Calculated properties

1. triclinic C16H11BrO in P1: PBE0-1/3 calculated smallest direct gap 4.314 eV
2. tetragonal lanthanum cobalt boride (LaCo2B2) in I4/mmm, at the lattice parameters of LaTi2B2: HSE06 density of states within about 0.2 eV of the Fermi level 0.366 states/eV per atom
3. tetragonal intermetallic IrAl8 in I4/mmm, (110) biaxial strain, ε = -0.75%: r2SCAN density of states within about 0.2 eV of the Fermi level 0.416 states/eV per atom, energy relative to the unstrained cell 1.111 meV/atom, mean in-plane stress, positive in tension -1.742 GPa
4. C4H8I4Sn in P-421c, at 6 GPa: r²SCAN+D3(BJ) change in volume -21.37 %